DFT results

Compound & Method & Remark & Result \\
\hline
film of BaAu$_2$O$_4$(100) on hexagonal GaN(10$\bar{1}$0) & r2SCAN+rVV10 & - & work of separation (WoS) 1.99 J/m2; shortest interatomic distance across the interface 1.48 angstrom; interface dipole (ID) 0.199 eV \\
β-W(111)/Ba$_2$NF(0001) interface & r2SCAN+rVV10 with HSE06 band edges & this method failed a lab check: a barrier's change between two metals on one substrate & electron Schottky barrier 1.22 eV; hole Schottky barrier 0.622 eV \\